1. Al/Cl co-substituted anatase TiO2 with 1 Al on the Ti sublattice and 1 Cl on the O sublattice per 16 f.u., most favorable arrangement found, P1 symmetry, no external stress, a ≤ b in the ideal anatase frame: LDA (remark: the same calculation in PBEsol on the r2SCAN+rVV10 structure missed its lab check) ε∞ along a 6.69, high-frequency dielectric constant along b 6.57, ε∞ along c 6.11
2. perovskite cell of 8 SrTiO3 units with 4 of its strontium atoms replaced by calcium, one quasi-random cell, (001) film at -2% biaxial strain, space group P42mc, pseudocubic axes a ≤ b: PBEsol on r²SCAN+rVV10 geometries (remark: this method missed its lab check; for one orientation of the dopants) ε∞ along a 5.88, high-frequency dielectric constant along b 5.88, ε∞ along c 5.17
3. perovskite-phase NaTaO3, -1% biaxial strain in the (001) film plane, Pnma symmetry, axes of the pseudocubic cell with a ≤ b: LDA (remark: the same calculation in PBEsol on the r2SCAN+rVV10 structure missed its lab check) ε∞ along a 5.32, high-frequency dielectric constant along b 5.32, ε∞ along c 5.32
4. rock-salt-structured MgO with Mg-site Sr substitution (8 in 16 f.u.), SG P1, 1 SQS cell, unstressed, pc axes a ≤ b ≤ c: PBEsol (remark: the same calculation in PBEsol on the r2SCAN+rVV10 structure missed its lab check) ε∞ along a 3.65, high-frequency dielectric constant along b 3.63, ε∞ along c 3.63
5. perovskite-phase SrHfO3, film orientation: (111), biaxial strain: +2%, SG: P21/c, axes: pseudocubic, a ≤ b ≤ c: PBEsol on r²SCAN+rVV10 geometries (remark: this method missed its lab check) ε∞ along a 4.45, high-frequency dielectric constant along b 4.45, ε∞ along c 4.43
6. Lu/F co-substituted rutile TiO2 (1 Ti-site Lu and 1 O-site F per 8 f.u.), lowest-energy configuration found, zero stress, space group Imm2, ideal rutile axes a ≤ b: PBEsol on r²SCAN+rVV10 geometries (remark: this method missed its lab check) ε∞ along a 6.38, high-frequency dielectric constant along b 6.38, ε∞ along c 7.31
7. TiO2:Al (rutile, 4 Al_Ti + 2 V_O in 12 f.u.), one quasi-random cell, stress-free, space group Pm, the ideal rutile cell's axes a ≤ b: PBEsol on r²SCAN+rVV10 geometries (remark: this method missed its lab check) ε∞ along a 5.34, high-frequency dielectric constant along b 5.34, ε∞ along c 6.05
8. Al/Ta co-substituted rutile TiO2 (1 Al and 1 Ta per 8 f.u., each replacing one Ti), most energetically favorable configuration examined, (101) film epitaxially constrained to the MoO2 lattice, symmetry P1, ideal rutile parent-cell axes: LDA (remark: the same calculation in PBEsol on the r2SCAN+rVV10 structure missed its lab check; for one orientation of the dopants) ε∞ along a 5.88, high-frequency dielectric constant along b 6.10, ε∞ along c 7.40
9. Al-substituted anatase TiO2 with 2 Al on the Ti sublattice and 1 vacancy on the O sublattice per 8 f.u., lowest arrangement found, (101) film at 0% biaxial strain, space group P-1, the ideal anatase cell's axes: PBEsol (remark: the same calculation in PBEsol on the r2SCAN+rVV10 structure missed its lab check; the anatase cell is partly reconstructed; for one orientation of the dopants) ε∞ along a 5.44, high-frequency dielectric constant along b 5.44, ε∞ along c 5.52
10. anatase-type TiO2 containing 1 interstitial H and 1 Ti-site Er for every 8 formula units, most favorable arrangement found, P1 symmetry, no external stress, a ≤ b in the ideal anatase frame: LDA (remark: the same calculation in PBEsol on the r2SCAN+rVV10 structure missed its lab check) ε∞ along a 5.97, high-frequency dielectric constant along b 6.33, ε∞ along c 5.68
11. rutile TiO2, (101) film strained 50% of the way to the lattice of IrO2, space group P21/c, the ideal rutile cell's axes: PBEsol (remark: the same calculation in PBEsol on the r2SCAN+rVV10 structure missed its lab check) ε∞ along a 7.46, high-frequency dielectric constant along b 7.33, ε∞ along c 8.83
12. perovskite SrHfO3 with 1 Al for Hf and 1 F for O in 8 formula units, lowest arrangement found, stress-free, space group P1, pseudocubic axes a ≤ b ≤ c: PBEsol (remark: the same calculation in PBEsol on the r2SCAN+rVV10 structure missed its lab check) ε∞ along a 4.30, high-frequency dielectric constant along b 4.31, ε∞ along c 4.27
13. anatase TiO2 with 1 Lu for Ti and 1 interstitial H in 8 formula units, lowest arrangement found, stress-free, space group Cm, the ideal anatase cell's axes a ≤ b: LDA (remark: the same calculation in PBEsol on the r2SCAN+rVV10 structure missed its lab check) ε∞ along a 5.99, high-frequency dielectric constant along b 6.36, ε∞ along c 5.70
14. perovskite cell of 4 SrTiO3 units with 1 of its titanium atoms replaced by hafnium, coherently strained (001) film, biaxial ε∥ = -2%, P4 symmetry, referred to pseudocubic axes with b ≥ a: LDA (remark: the same calculation in PBEsol on the r2SCAN+rVV10 structure missed its lab check; for one orientation of the dopants) ε∞ along a 5.72, high-frequency dielectric constant along b 5.72, ε∞ along c 5.48